Calculated properties

PBEsol+D3(BJ) predicts that a lead-for-germanium substitution in chalcopyrite cadmium germanium phosphide (1 in 8) (remark: doubtful: it includes the strain energy of another functional's geometry) has a substitution energy of 1.19 eV.
r2SCAN predicts that a bismuth-for-scandium substitution (8-fold site) in Sc5Si3 in P6_3/mcm, No. 193 (10% Bi) has a cell parameter a of 8.016 angstrom, a c of 5.781 angstrom, a mean dopant-site bond length (CN = 8) of 2.972 angstrom and a volume change per atom of 2.350 %.